Simulation summary

r2SCAN with semicore states run on a-InGaZnO4 (cooling rate 270 K/ps), O atom (bonded to 1 In and 2 Ga at 1.83 to 2.14 Å), melt-quench model no. 5, without defects (remark: such values missed their lab check; a learned potential made the glass) finished: ¹⁷O NMR quadrupolar coupling parameter C_Q = 6.52 MHz